MACE-MPA-0 (machine-learned potential) run on Ti3GeO8 [Immm] (remark: doubtful: the cell and its end members may not have kept one structure) finished: E_mix (ref. GeO2 and TiO2, both P42/mnm) = 7.528 meV per atom